PdNiGe (space group P4/nmm), Fe substituting for Ni, 12.5% Fe; PBEsol; density of states within about 0.4 eV of the Fermi level: 0.375 states/eV per atom
orthorhombic NbPtCu2Ni2 (space group #44); r2SCAN+rVV10; density of states within about 0.4 eV of the Fermi level: 0.578 states/eV per atom
orthorhombic Zr4Rh4In3Ga (space group #44); MVS; density of states within about 0.4 eV of the Fermi level: 0.707 states/eV per atom
orthorhombic Fe5Co6Ga (space group #71); PBEsol; density of states within about 0.4 eV of the Fermi level: 0.762 states/eV per atom; spin polarisation near the Fermi level: -54.18 %; shear modulus (Hill average): 102.0 GPa; Young's modulus (Hill average): 263.9 GPa; largest spin moment on one atom: 2.790 μB; Poisson's ratio (Hill average): 0.293
orthorhombic AgCu7 (space group #69); vdW-DF2; density of states within about 0.4 eV of the Fermi level: 0.311 states/eV per atom
monoclinic ordered Sn0.4Ge0.6 (space group #12), P substitutional on Ge (site 2 of 3), 1 in every 18 substituted; r2SCAN; density of states within about 0.4 eV of the Fermi level: 0.158 states/eV per atom
Mg3Y2 (space group P4/mmm), neutral Y vacancy (8-fold site), 40-atom cell; HSE06; density of states within about 0.4 eV of the Fermi level: 0.663 states/eV per atom
monoclinic Ti5O (space group #15), neutral N interstitial, 36-atom supercell; r2SCAN; density of states within about 0.4 eV of the Fermi level: 0.723 states/eV per atom
tetragonal Sr2Zn3InAl4 (space group #115), neutral Sr on the Al site (site 1 of 3), 30-atom supercell; HISS; density of states within about 0.4 eV of the Fermi level: 0.291 states/eV per atom
orthorhombic Zr2Sn (space group #62); HSE06; density of states within about 0.4 eV of the Fermi level: 0.641 states/eV per atom
rhombohedral VMn3Se6 (space group #146), Co substitutional on Mn (site 2 of 3), 1 in every 9 substituted; AM05 (remark: not the ground state; doubtful); density of states within about 0.4 eV of the Fermi level: 0.817 states/eV per atom; spin polarisation near the Fermi level: -9.00 %; net spin moment of the cell: 20.56 μB; largest spin moment on one atom: 2.898 μB
tetragonal CaMg5Sc4 (space group #123); r2SCAN; density of states within about 0.4 eV of the Fermi level: 0.955 states/eV per atom